DFT results

Compound  Space group  Theory  Modulus of elasticity in shear [GPa]  Young modulus [GPa]
CuPdO2  Pmmm  r2SCAN+U  26  73
Zr11Al7  P-31m  DFT-PBEsol  55  142
ordered Hf0.75Ti0.25O2  P-43m  DFT-PBEsol  54  151
Co3IrGe3Sb6Te3  R-3  DFT-r2SCAN  64  157
LuAuO2  R-3m  DFT-r2SCAN  32  89
Al2Ge4O11  P-1  r2SCAN+D4  35  86
CaAlAsO4  Ccc2  DFT-r2SCAN  32  84
Cr2O3F  Amm2  DFT-r2SCAN  101  261
WOBr4  I4  DFT-r2SCAN  6  16
orthorhombic AgInS2  -  DFT-r2SCAN  15  41
Ag6Mg3Ge4O12  C2/m  DFT-r2SCAN  59  153
Zn6Sn5Sb12  I-43m  DFT-r2SCAN  22  56
ScMgIr2  Fm-3m  DFT-r2SCAN  81  210
CaNdO2  I4_1/amd  DFT-r2SCAN  81  202
Mn3As  I-4  DFT-r2SCAN  37  94
CoFe4Te4  Pmm2  DFT-r2SCAN  26  63